Relaxed structures from a DFT study of Mg on In's site next to Sn on In's site in In2O3 (Ia-3)

They can include metastable forms and reference structures, such as a clean host or a free molecule. Learned potentials proposed many of the starting structures, and made any amorphous part.

A periodic cell (In62MgO96Sn), relaxed in r2SCAN:
160
Lattice="-10.1569 0 10.1569 -10.1569 0 -10.1569 0 -10.1569 -10.1569" pbc="T T T"
O -8.963 -9.034 -16.774
O -11.722 -8.957 -16.347
In -10.159 -7.602 -15.585
In -7.61 -9.813 -15.237
O -13.665 -8.965 -14.112
O -8.985 -8.511 -13.999
O -11.28 -6.657 -14.047
O -6.321 -8.981 -13.584
In -4.73 -10.151 -12.677
In -12.692 -7.62 -12.695
Sn -7.628 -7.595 -12.67
In -10.495 -5.088 -12.703
O -8.932 -6.251 -11.803
O -11.319 -9.032 -11.718
O -6.269 -6.724 -11.39
O -11.264 -3.514 -11.361
O -8.513 -8.937 -11.329
O -14.107 -8.589 -11.349
O -3.963 -8.579 -11.344
O -11.713 -6.273 -11.276
In -10.139 -7.594 -10.489
In -12.694 -9.816 -10.154
In -12.688 -4.733 -10.159
In -2.536 -9.812 -10.149
Mg -7.613 -5.403 -10.125
In -15.232 -7.62 -9.809
In -5.105 -7.605 -9.813
In -10.131 -2.565 -9.805
O -3.501 -6.281 -9.051
O -8.572 -3.9 -9.063
O -16.807 -8.959 -9.024
O -6.651 -8.976 -9.043
O -11.271 -8.589 -8.964
O -1.11 -8.586 -8.956
O -9.012 -6.634 -9.005
O -13.663 -6.276 -9.043
O -14.12 -3.511 -8.961
O -11.718 -1.202 -9.043
O -14.04 -9.04 -8.58
O -3.885 -9.04 -8.587
O -16.431 -6.197 -8.582
O -6.276 -6.181 -8.637
O -11.36 -3.969 -8.588
O -8.953 -1.103 -8.579
In -7.613 -7.59 -7.655
In -9.784 -5.089 -7.665
In -10.5 -10.153 -7.613
In -5.424 -10.154 -7.613
In -17.774 -7.616 -7.612
In -12.689 -7.613 -7.619
In -2.543 -7.617 -7.621
In -14.889 -5.075 -7.621
In -4.757 -5.091 -7.638
In -7.621 -2.568 -7.645
In -12.692 -2.54 -7.623
In -10.499 -0.002 -7.617
O -8.959 -9.031 -6.659
O -11.346 -6.189 -6.658
O -1.196 -6.19 -6.654
O -16.437 -3.971 -6.645
O -6.276 -3.965 -6.644
O -14.041 -1.12 -6.647
O -6.202 -8.582 -6.282
O -3.963 -6.651 -6.278
O -14.124 -6.646 -6.272
O -9.044 -3.51 -6.275
O -11.277 -1.567 -6.274
O -11.733 -8.956 -6.188
O -16.352 -8.588 -6.242
O -18.738 -6.268 -6.196
O -8.581 -6.274 -6.204
O -13.667 -3.881 -6.196
O -3.516 -3.885 -6.2
O -6.653 -1.199 -6.196
In -10.152 -7.608 -5.433
In -15.24 -2.547 -5.416
In -5.081 -2.544 -5.425
In -7.624 -9.81 -5.084
In -12.697 -5.42 -5.083
In -2.548 -5.421 -5.084
In -17.789 -4.724 -5.076
In -7.624 -4.732 -5.084
In -12.703 -0.345 -5.081
In -15.237 -7.602 -4.724
In -5.082 -7.621 -4.738
In -10.162 -2.542 -4.742
O -13.698 -8.96 -3.957
O -6.652 -6.272 -3.961
O -11.733 -3.88 -3.96
O -1.572 -3.884 -3.967
O -8.593 -1.167 -3.958
O -9.046 -8.584 -3.884
O -11.291 -6.649 -3.886
O -16.89 -6.316 -3.915
O -16.355 -3.544 -3.881
O -6.2 -3.505 -3.88
O -14.125 -1.576 -3.879
O -3.972 -1.564 -3.875
O -6.275 -9.041 -3.509
O -14.08 -6.189 -3.503
O -3.883 -6.199 -3.506
O -19.125 -3.962 -3.511
O -8.965 -3.947 -3.505
O -11.354 -1.113 -3.509
In -12.706 -7.611 -2.534
In -7.618 -7.619 -2.542
In -15.613 -5.085 -2.486
In -10.505 -5.076 -2.54
In -5.425 -5.08 -2.542
In -17.777 -2.573 -2.505
In -12.703 -2.541 -2.534
In -7.618 -2.538 -2.54
In -2.535 -2.541 -2.539
In -14.896 -0.007 -2.533
In -9.814 -0.002 -2.541
O -11.357 -9.038 -1.574
O -8.96 -6.192 -1.574
O -14.033 -3.975 -1.567
O -3.88 -3.964 -1.572
O -16.437 -1.125 -1.568
O -6.271 -1.119 -1.577
O -6.193 -6.653 -1.194
O -11.267 -3.501 -1.197
O -19.2 -1.568 -1.192
O -9.037 -1.547 -1.193
O -8.583 -8.957 -1.114
O -11.726 -6.271 -1.121
O -16.821 -3.933 -1.091
O -6.651 -3.881 -1.117
O -13.671 -1.202 -1.111
O -3.506 -1.197 -1.111
In -10.158 -7.618 -0.348
In -15.262 -2.572 -0.345
In -5.074 -2.546 -0.346
In -7.617 -5.426 -0.001
In -12.694 -4.732 0.005
In -7.601 -0.353 0.002
In -17.775 -0.346 0.004
In -10.157 -2.534 0.347
O -8.585 -3.88 1.112
O -11.725 -1.196 1.12
O -9.04 -6.651 1.198
O -14.119 -3.509 1.199
O -16.348 -1.569 1.197
O -6.189 -1.579 1.197
O -11.351 -3.958 1.569
O -8.956 -1.112 1.566
In -9.813 -5.074 2.534
In -12.701 -2.542 2.541
In -7.616 -2.539 2.539
In -15.58 -0.009 2.54
O -14.04 -1.116 3.513
O -9.046 -3.503 3.878
O -11.275 -1.567 3.882
O -6.649 -1.201 3.964
In -12.702 -0.342 5.081
In -10.157 -2.531 5.426
O -8.578 -1.204 6.205
O -11.359 -1.111 6.649
In -9.808 -0.003 7.62
